Simulation summary

formula, space group, case, method, remark, result
wurtzite-structure AlN with 16.7% of its cation sites occupied by Sc, -, "(0001) film, εxx = εyy = 0%, single SQS cell (Al40Sc8N48)", DFT (LDA), not checked against measurements, a-axis lattice constant 3.163 Å; c-axis lattice constant 4.952 Å
gas-phase reaction SnF4 + H2O → SnF3(OH) + HF, -, -, CCSD(T)//PBE0-D3(BJ), not checked against measurements, reaction enthalpy at 298 K 11.9 kJ mol⁻¹
first transition state in the aqueous cleavage of the Si-N bond of Si(OSiH3)2(OH)-NHSiH3 (a cluster model of silicon oxynitride) by F⁻, -, "3 further explicit waters, etchant at 1 mol/L, associative path; at this point: Si-F forms", ωB97M-V/SMD//B3LYP-D4, -, Si(central)–N(leaving) Wiberg index 0.78; q_IAO(central Si) 1.85 e; partial charge on the leaving nitrogen from intrinsic atomic orbital analysis -1.18 e; bond order (Wiberg) of the nascent Si–F bond 0.19
N occupying the oxygen site in amorphous 1:3:2 In-Ga-Zn oxide, -, "averaged over sites, EF = CBM, ½N2 and ½O2 references", HISS, "a learned potential made the glass; not checked against measurements, and a related check on crystals missed", formation energy in charge state +1 6.60 eV; formation energy in charge state -1 3.37 eV
chlorine-passivated Si(100)-2×1 surface with one chlorine atom on each dimer atom, -, "etch step (*Si)2(*SiCl)SiCl + HCl(g) → (*Si)(*SiCl)SiCl2 + *SiH (HCl breaking the Si-Si back bond; biaxially strained by +2%), lateral cell size: 1.23 nm²", r2SCAN+rVV10, -, "Δμ⊥ per cell (initial surface → TS, outward positive) -0.04 e Å; Hirshfeld charge of the reacting Cl in the TS -0.16 e; Hirshfeld charge of the reacting H in the TS -0.04 e; dipole change Δμ per cell along the outward surface normal (adsorbed-product state minus starting surface) -0.01 e Å"
orthorhombic nickel monosilicide (NiSi), Pnma, "V_Ni–S complex, 4 Si and 1 Ni around the S atom, energy to form the vacancy counted, S2 gas as the S source, removed Ni placed in a pure Ni reservoir", r2SCAN+rVV10 on rescaled r2SCAN geometries, not checked against measurements, E_sol (no ZPE) 2.82 eV; zero-point-corrected dissolution energy (zero-point term from r²SCAN) 2.85 eV
"methylated amorphous SiO2 (a model of SiOCH), with 2.8 Si-CH3 and 1.4 OH per nm²", -, "reaction O-H* + Ru(cymene)(chd) → O-Ru(cymene)(chd·H)* (Ru(cymene)(chd) = (1,3-cyclohexadiene)(p-cymene)ruthenium) at a full inhibitor layer of (dimethylamino)trimethylsilane (bound by SiMe3(NMe2) + H* → SiC3H9* + C2H7N; 0.7 per nm²), 1.45 nm² cell", optB88-vdW//r2SCAN+rVV10, "not checked against measurements; from a constrained structure, not a true saddle; one patch of a glass that a learned potential made; the slab may have a lower form", "transition-state energy referenced to the reactants at infinite separation 0.46 eV; activation energy Ea referenced to the adsorbed state 1.57 eV; transition-state destabilization by the inhibitor (positive if raised), inhibited minus uninhibited surface at their respective best sites 0.74 eV"
V + Lu system (two neutral atoms in free space), -, "ΔE = E_pair − ΣE_atom, lowest electronic state identified", scalar-relativistic ωB97M-V, not checked against measurements, V(r = 0.7 Å) 620.1 eV; V(r = 0.8 Å) 355.6 eV; V(r = 0.9 Å) 207.1 eV; V(r = 1 Å) 124.4 eV; V(r = 1.1 Å) 76.86 eV; V(r = 1.2 Å) 48.11 eV
S + V system (two neutral atoms in free space), -, "ΔE = E_pair − ΣE_atom, lowest electronic state identified", scalar-relativistic r2SCAN, not checked against measurements, V(r = 0.2 Å) 7154.8 eV; V(r = 0.25 Å) 4594.9 eV; V(r = 0.3 Å) 3043.5 eV; V(r = 0.35 Å) 2069.5 eV; V(r = 0.4 Å) 1459.6 eV; V(r = 0.45 Å) 1063.7 eV
"PhSH adsorbed on hydroxylated monoclinic HfO2(-111), with 2.3 terminal OH and 2.3 bridging OH per nm²", -, "molecular adsorbate, areal density 0.76 nm⁻²", rev-vdW-DF2//r2SCAN+rVV10, not checked against measurements, ΔE_ads (negative means binding) -1.11 eV
gaseous Ti(allyl)Cl3⁻, -, "doublet, anion of: (allyl)trichlorotitanium", ωB97X-D3(BJ), -, zero-point energy 2.003 eV
wurtzite AlN, P63mc, "Al on N's site, charge 0, spin 1, about C3v symmetry, nucleus: Al with 4 Al at 2.29 to 2.33 Å, part of the defect and with the most spin", PBEsol on HSE06 geometries, the isotropic part lacks core polarization, ²⁷Al Fermi contact coupling A_iso 18.0 MHz; axial hyperfine coupling constant b of ²⁷Al with A∥ = a + 2b -29.0 MHz
amorphous In-Ga-Zn oxide (In:Ga:Zn = 1:3:6), -, "Zn atom (neighbours O at 1.82, 1.91 and 1.94 Å; nearest metal Zn at 2.87 Å; 2.49 Å from the defect) at interstitial H (charge +1; as a hydroxyl; nearest metals Zn at 2.4 Å, Zn at 2.5 Å, Zn at 2.5 Å, Zn at 2.6 Å and Ga at 2.8 Å)", LAK ΔSCF on r2SCAN geometries, "not checked against measurements; a learned potential made the glass; without the cell's charged background, about 0.2 eV higher per unit of positive charge", Zn 2p core-level binding energy shift relative to the Zn average in the defect-free film 1.15 eV
amorphous InGaZnO4 with a low mass density of 4.75 g cm⁻³, -, "O atom (neighbours Zn at 1.85 Å (which has 3 O), Ga at 1.86 Å (4 O), In at 2.19 Å (5 O)), defect-free, melt-quenched sample 1, broadened by 1 eV, energy scale aligned to the experimental peak of ZnO", LAK with a full core hole on r2SCAN geometries, not checked against measurements; a learned potential made the glass, "O K-edge XANES peak height (absolute cross section, peak 1 of 4) 1.23 Mb; maximum cross-section σ_max of O K-edge absorption peak 2 of 4 0.74 Mb; σ_abs at the 3rd of 4 O K-edge peaks 0.56 Mb; O K-edge XAS intensity at the top of peak 4 of 4 (as a cross section) 0.44 Mb"
the reaction SiCl3F* → SiCl2F* + Cl* on Si-terminated CoSi2(111), -, -, rev-vdW-DF2, -, "d(Si–Cl) at the transition state for the bond being cleaved 2.23 Å; ν_imag of the transition state (magnitude, slab frozen) 115 cm⁻¹; q_ads(TS), net Bader charge -0.22 e; ZPE difference between transition state and initial state -0.03 eV"
orthorhombic NbPS, Immm, "r2SCAN-relaxed structure, a < b < c", DFT-r2SCAN, -, ballistic conductance per unit area across the (111) plane 0.377 ×10¹⁵ S/m²